Simulation summary

r2SCAN predicts that In5 Ir2 (space group C2/c) has a shear modulus μ of 39.3 GPa, a modulus of elasticity of 105 GPa, a ν of 0.33, a density of 11 g/cm^3, a modulus of hydrostatic compression of 102 GPa and a Ranganathan–Ostoja-Starzewski anisotropy index of 1.2.